Computed values

With DFT-PBEsol, we obtain for a neutral Pt-on-Fe antisite in Fe4Pt4Ni5 (space group P-1) (26-atom cell) (remark: doubtful: it relaxed to a cell whose proportions differ from the given one's by over 8%) a DOS near EF (about ±0.4 eV) of 0.932 states/eV per atom, a spin polarization near the Fermi level of -41.26 %, a total spin moment per cell of 29.89 μB and a max. atomic spin moment ms of 2.955 μB. Calculations on the (100) surface of Co2B (space group I4/mcm) (7.4 Å film) with DFT-PBEsol yield an average nearest-neighbour interatomic distance of 2.029 Å, a z_max − z_min of the slab's atomic positions of 6.311 Å and a minimum nearest-neighbour distance of 1.991 Å. Calculations on FeCo9 (space group P-6m2) with DFT-PBEsol yield a K0 of 230 GPa. With DFT-HSE06, we obtain for the (11-20) surface of Mo4InGeC2 (space group P-6m2) (6.2 Å film) a DOS near EF (about ±0.2 eV) of 0.409 states/eV per atom. Calculations on Hf₄NiAl(101) surface (space group No. 124) (slab thickness = 6.1 Å) with DFT-r2SCAN yield an average nearest-neighbour interatomic distance of 2.638 Å, a z_max − z_min of the slab's atomic positions of 4.638 Å and a minimum nearest-neighbour distance of 2.508 Å. With DFT-HSE06, we obtain for arsenic replacing selenium (As_Se) in CuIn₂S₂Se₂ (space group No. 5) (1 in every 10 substituted) a DOS near EF (about ±0.4 eV) of 0.331 states/eV per atom. Calculations on I substituting for Te in ZrOTe (space group P4/nmm) (1 in 8) with DFT-PBEsol (remark: doubtful: it includes the strain energy of another functional's geometry) yield a substitution energy E_sub of -0.1 eV. Calculations on hexagonal diamond silicon(101̄1) surface (4.4 Å thick hydrogen-passivated film) with DFT (LDA) (remark: doubtful: it includes the strain energy of another functional's geometry) yield a γ (relative to bulk and molecular H₂) of 0.204 J m⁻². Calculations on θ-CuGa2 (space group P4/mmm) with SCAN yield a DOS near EF (about ±0.4 eV) of 0.242 states/eV per atom. With r2SCAN+SOC, we obtain for Ti₃Mo₃Al₂(101̄0) surface (space group No. 155) (slab thickness = 4.1 Å) a DOS near EF (about ±0.2 eV) of 0.890 states/eV per atom. With GW (G₀W₀@r2SCAN), we obtain for boron replacing gallium (B_Ga) (next to 3 P and 1 Sb) in ordered Ga₀.₅Al₀.₅P₀.₇₅Sb₀.₂₅ (space group No. 6) (1 in every 8 substituted) a theoretical widest gap in the density of states around EF of 0.936 eV and a theoretical ε(lowest unoccupied) − ε(highest occupied) of 0.936 eV. With DFT-r2SCAN, we obtain for the (010) surface plane of PbHfO₃ (lead hafnate) (space group No. 11) (slab thickness = 8.6 Å) an ionization potential of 5.5 eV.